Calculated properties

Q: What does r2SCAN+rVV10 give for wurtzite-type AlN with calcium substituted on 16.7% and titanium on 16.7% of the cation sites ((0001) film at -1% biaxial strain, one quasi-random Al32Ca8Ti8N48 cell)?
A: The mean basal-plane Born effective charge of N (⊥ c) is -2.71 e and the Z*33(N), mean, with axis 3 along c is -2.82 e.